aluminium [Fm-3m], cleavage fracture on a (111) plane decorated with Rh_Al substitutional defects, Rh coverage 3.63 atoms nm⁻² or 1 per 4 primitive 1×1 cells, no net cell charge, cleavage through a 2.30 Å interlayer gap
functional: r2SCAN
remark: this method missed its lab check
change in the relaxed work of separation per Rh atom (its segregation energy from the crystal to the new surface, negative if it embrittles): 0.09 eV
relative change in the relaxed work of separation (from the pure crystal's): 2.8 %